Calculations on a lone chlorine adatom on a hexagonal BN monolayer with r2SCAN+rVV10 yield an adatom–B bond length (shortest) at the lowest-barrier diffusion transition state of 2.77 Å, a height h at the TS of the most favorable hop, above the top atom of the clean surface of 2.72 Å, a net atomic charge from Bader analysis at the saddle of the easiest hop of -0.24 e and an adatom local spin magnetic moment, magnitude, by Hirshfeld analysis at the saddle of the minimum-barrier hop of 0.70 μ_B.